{"compound": "MnPd5", "space_group": "Amm2", "system": "neutral palladium-site vacancy (site 3 of 3), 36-atom cell", "method": "r2SCAN meta-GGA", "density of states within about 0.4 eV of the Fermi energy [states/eV per atom]": 1.094, "total spin moment per cell [Bohr magnetons]": 0.000, "largest on-site spin moment [Bohr magnetons]": 4.164}
{"compound": "ordered CuIn0.5Al0.5Te2", "space_group": "I-42m", "method": "r2SCAN+SOC", "calculated smallest direct gap [eV]": 0.479}
{"compound": "AgCu4F8", "space_group": "C2/m", "system": "neutral antisite silver on the copper sublattice (site 1 of 2), 26-atom cell", "method": "r2SCAN meta-GGA", "average outward breathing displacement of the defect's nearest neighbours [angstrom]": 0.283, "greatest distance moved by any host atom [angstrom]": 0.456}
{"compound": "CaPb2Te3", "space_group": "P-3m1", "system": "neutral Ca vacancy, 24-atom cell, from the pure elements", "method": "HSE06 hybrid DFT", "remark": "doubtful: it includes the strain energy of another functional's geometry", "defect formation energy [eV]": 5.23}
{"compound": "Ru3Rh3Co2", "space_group": "R-3m", "method": "DFT (PBEsol)", "magnetization M [μB per atom]": 0.41}
{"compound": "Mg2Pt9Ag", "space_group": "P4/mmm", "system": "Sn substituting for Mg, 1 in 8", "method": "DFT (PBEsol)", "energy of substitution [eV]": 0.80}
{"compound": "Mg4CuZn", "space_group": "I422", "method": "DFT (PBEsol)", "B0 [GPa]": 55}
{"compound": "ordered CoSi0.75Ge0.25", "space_group": "Cm", "method": "HSE06 hybrid DFT", "remark": "doubtful: it includes the strain energy of another functional's geometry", "heat of formation [eV atom⁻¹]": -0.15}
{"compound": "ZrCo2Zn", "space_group": "Fm-3m", "system": "aluminum replacing cobalt, 1 in 16", "method": "r2SCAN meta-GGA", "lattice parameter along the a axis [angstrom]": 6.013, "⟨d⟩ from the doped site to its 8 NNs [angstrom]": 2.661, "change in cell volume per atom [%]": 1.522}
{"compound": "ordered Li4Sn0.5Ge0.5O4", "space_group": "Amm2", "method": "r2SCAN+D3(BJ)", "remark": "doubtful: it includes the strain energy of another functional's geometry", "alloy formation enthalpy from the Cmcm parent compounds Li4GeO4 and Li4SnO4 [meV atom⁻¹]": 3.920}
{"compound": "(100)-oriented Rh2Sb surface", "space_group": "Pnma", "system": "11.4 Å film", "method": "HSE06 hybrid DFT", "density of states within about 0.4 eV of the Fermi energy [states/eV per atom]": 0.558}
{"compound": "Y2Ir3Si5", "space_group": "C2/c", "system": "In substituting for Si (site 3 of 3), 1 in 20", "method": "r2SCAN meta-GGA", "energy of substitution [eV]": 1.68}